{"compound": "SrCd2Sb2", "space_group": "P-3m1", "system": "temperature: 600, bands: hse06, carriers: holes, doping: 19", "method": "strained cells' levels (r2SCAN, without spin-orbit coupling)", "deformation potential constant for holes [eV]": 2.1}